CoRh₄V₄ (space group I4/mmm), (001) surface, 3.6 Å film by HSE06 → density of states within about 0.2 eV of the Fermi level 0.909 states/eV per atom
Ti₂UO₆ (space group C2/m) by PBEsol+U → magnetic moment 0.22 μB/atom
Ce2NiGa10 (space group I4/mmm), neutral Ga vacancy (site 2 of 4), 26-atom cell, from the pure elements by MACE-MPA-0 (machine-learned potential) → formation energy 0.24 eV
Y₂SiSe (space group I4₁/amd) by PBEsol → density of states within about 0.2 eV of the Fermi level 0.216 states/eV per atom, shear modulus (Hill average) 48.31 GPa, Young's modulus (Hill average) 119.8 GPa, elastic constant C11 195.3 GPa, elastic constant C12 20.49 GPa, elastic constant C13 20.32 GPa
CaLaS2 (space group P4/mmm), (110) surface, 8.6 Å film by r2SCAN (remark: doubtful) → work function 1.92 eV
SnGe₂ (space group I4̄m2), (100) surface, 4.2 Å film, hydrogen-capped by r2SCAN → electron affinity 3.59 eV
Cd4HgO5 (space group I4/m), (001) surface, 4.7 Å film by HSE06 (remark: doubtful: it includes the strain energy of another functional's geometry) → surface energy 0.59 J/m2
Au₄PdCa₅, (110) thin film, about 8 Å thick, with Li for the outermost Au by HSEsol → work function 3.22 eV
NiTbBC (space group P4/nmm), palladium at the nickel position (Pd_Ni), 1 in 8 by HSE06 → density of states within about 0.4 eV of the Fermi level 0.159 states/eV per atom, spin polarisation near the Fermi level 9.84 %, net spin moment of the cell 48.35 μB, largest spin moment on one atom 5.951 μB
SrMg4Ga2 (space group Cmmm) by HSE06 (remark: doubtful: it includes the strain energy of another functional's geometry) → formation energy -0.24 eV/atom
Nb₅S₄ (space group I4/m), phosphorus at the sulfur position (P_S), 1 in 12 by r2SCAN → lattice constant a 9.660 Å, lattice constant c 3.348 Å, mean distance from the doped site to its 6 nearest neighbours 2.573 Å, change in volume per atom 0.374 %
BaPtAl2 (space group Cmcm), neutral Al-on-Pt antisite, 32-atom cell, from the pure elements by HSE06 (remark: doubtful: it includes the strain energy of another functional's geometry) → formation energy 2.52 eV
VTiO₄ (space group P2₁2₁2₁) by HSE06 → magnetic moment 0.17 μB/atom
PdTi₄S₈ (space group I4̄m2), (001) surface, 9.9 Å film by vdW-DF (remark: doubtful: it includes the strain energy of another functional's geometry) → surface energy 0.35 J/m2
GaInCdSe₂Te₂ (space group C2), neutral gallium-on-indium antisite defect (Ga_In), 35-atom cell by HSE06 → calculated widest gap near the Fermi level 1.760 eV, calculated gap between filled and empty levels 1.760 eV
InTiMg₄ (space group Amm2) by AM05 (remark: doubtful: it includes the strain energy of another functional's geometry) → formation energy 0.08 eV/atom
Ag₂SiS₃ (space group Cmc2₁) by LDA (remark: without LO-TO splitting) → highest zone-center phonon 568 cm-1
Bi₃GaAg₃S₈ (space group R3̄m), neutral silver-on-sulfur antisite defect (Ag_S) (6-fold site), 30-atom cell by r2SCAN → mean outward shift of the defect site's first shell of neighbours 0.057 Å, largest shift of a host atom 0.186 Å
Si2Se, sheet by r2SCAN → ionization potential 4.92 eV
TiMnInS₃ (space group Cmcm) by r2SCAN (remark: not the ground state; doubtful) → density of states within about 0.4 eV of the Fermi level 0.341 states/eV per atom, spin polarisation near the Fermi level -70.20 %, largest spin moment on one atom 3.979 μB
CrTi₈WC₁₀ (space group C2/m), neutral chromium-on-titanium antisite defect (Cr_Ti) (site 3 of 4), 40-atom cell, from the pure elements by SevenNet-0 (machine-learned potential) → formation energy 2.28 eV
Sn₃GaCuO₈ (space group Cm), neutral missing tin atom (v_Sn) (site 2 of 2), 26-atom cell, from the pure elements by r2SCAN → formation energy 6.95 eV
Ga₅In₂P₄As₃ (space group Cm), zinc at the gallium position (Zn_Ga) (site 2 of 5), 1 in 10 by HSE06 (remark: doubtful: it includes the strain energy of another functional's geometry) → substitution energy 1.13 eV
W₃B (space group Cmcm), (010) surface, 9.2 Å film by r2SCAN → density of states within about 0.2 eV of the Fermi level 0.606 states/eV per atom